Calculated properties

Bi2OSe2 [No. 36] was studied in r²SCAN+rVV10 and r²SCAN (remark: signs depend on the cell's orientation), where its piezoelectric stress coefficient (e15) equals -1.11 C/m², its piezoelectric stress coefficient (e24) equals -0.20 C/m², its piezoelectric stress coefficient (e31) equals -0.74 C/m², its piezoelectric stress coefficient (e32) equals -0.16 C/m² and its piezoelectric stress coefficient (e33) equals -1.30 C/m².
MgHgSi2P4 [No. 82] was studied in r2SCAN (remark: signs depend on the cell's orientation), where its piezoelectric stress coefficient (e14) equals 0.20 C/m², its piezoelectric stress coefficient (e15) equals 0.05 C/m², its piezoelectric stress coefficient (e31) equals 0.09 C/m² and its piezoelectric stress coefficient (e36) equals 0.00 C/m².
Within r²SCAN+rVV10 and r²SCAN, GaGeAsSe [No. 156] (remark: signs depend on the cell's orientation) is found to have a piezoelectric stress coefficient (e15) of 0.05 C/m², a piezoelectric stress coefficient (e22) of 0.10 C/m², a piezoelectric stress coefficient (e31) of 0.14 C/m² and a piezoelectric stress coefficient (e33) of 0.01 C/m².
Within r2SCAN, silicon dioxide [No. 122] (remark: signs depend on the cell's orientation) is found to have a piezoelectric stress coefficient (e14) of 0.07 C/m² and a piezoelectric stress coefficient (e36) of 0.21 C/m².
In7S10 [No. 155] was studied in r²SCAN+rVV10 and r²SCAN (remark: signs depend on the cell's orientation), where its piezoelectric stress coefficient (e11) equals 0.22 C/m² and its piezoelectric stress coefficient (e14) equals -0.04 C/m².
defect chalcopyrite manganese gallium sulfide was studied in r²SCAN and HSE06 (remark: signs depend on the cell's orientation), where its piezoelectric stress coefficient (e14) equals -0.10 C/m², its piezoelectric stress coefficient (e15) equals 0.00 C/m², its piezoelectric stress coefficient (e31) equals -0.03 C/m² and its piezoelectric stress coefficient (e36) equals -0.19 C/m².
ZnMnAl4Se8 [No. 5] was studied in r²SCAN and HSE06 (remark: signs depend on the cell's orientation), where its piezoelectric stress coefficient (e34) equals 0.09 C/m² and its piezoelectric stress coefficient (e36) equals 0.00 C/m².
Sr4SnS5 [No. 79] was studied in r²SCAN+rVV10 and r²SCAN (remark: signs depend on the cell's orientation), where its piezoelectric stress coefficient (e14) equals 0.12 C/m², its piezoelectric stress coefficient (e15) equals -0.10 C/m², its piezoelectric stress coefficient (e31) equals -0.04 C/m² and its piezoelectric stress coefficient (e33) equals -0.18 C/m².
tin(II) tetraborate [No. 31] was studied in r2SCAN (remark: signs depend on the cell's orientation), where its piezoelectric stress coefficient (e15) equals 0.45 C/m², its piezoelectric stress coefficient (e24) equals 1.64 C/m², its piezoelectric stress coefficient (e31) equals 0.43 C/m², its piezoelectric stress coefficient (e32) equals 1.02 C/m² and its piezoelectric stress coefficient (e33) equals 0.50 C/m².
Within r2SCAN, LiBaB3S6 [Cc] (remark: signs depend on the cell's orientation) is found to have a piezoelectric stress coefficient (e11) of 0.06 C/m², a piezoelectric stress coefficient (e12) of -0.12 C/m², a piezoelectric stress coefficient (e13) of -0.02 C/m², a piezoelectric stress coefficient (e15) of 0.00 C/m², a piezoelectric stress coefficient (e24) of 0.01 C/m² and a piezoelectric stress coefficient (e26) of -0.07 C/m².
Cu2ZnSiSe2S2 [No. 42] was studied in r2SCAN (remark: signs depend on the cell's orientation), where its piezoelectric stress coefficient (e15) equals -0.02 C/m², its piezoelectric stress coefficient (e24) equals 0.08 C/m², its piezoelectric stress coefficient (e31) equals 0.04 C/m², its piezoelectric stress coefficient (e32) equals 0.13 C/m² and its piezoelectric stress coefficient (e33) equals 0.15 C/m².
Cu4HfS4 [No. 121] was studied in r2SCAN (remark: signs depend on the cell's orientation), where its piezoelectric stress coefficient (e14) equals 0.00 C/m² and its piezoelectric stress coefficient (e36) equals -0.12 C/m².